SrTa2Sb2O11 (space group Cm); HSE06; calculated electronic band gap 3.74 eV
BaLaPt₄ (space group No. 216); r2SCAN; minimum optical phonon frequency ω_min at the Γ point (imaginary modes negative) 68.16 cm^-1
RuO₄ (space group No. 121); r2SCAN+D3(BJ); cell volume per atom 14.8 Å3/atom
VPdPt (space group Pmmn); HSE06; calculated electronic band gap 0.00 eV
Cd₃Hg₃Se₅Te (space group No. 12); r2SCAN; cell volume per atom 24.3 Å3/atom
RhCoNi2Al4 (space group Amm2); PBEsol+DMFT; maximum long-time d-shell magnetic moment in the paramagnetic phase 0.285 μ_B; maximum equal-time d-shell moment 1.348 μ_B; quasiparticle mass renormalisation 1.324
Sr₂BiI (space group No. 166); r2SCAN; ΔEf -1.54 eV atom⁻¹
Ca2Sc3S6 (space group C2/m); r2SCAN+D3(BJ)-ATM; cell volume per atom 21.1 Å3/atom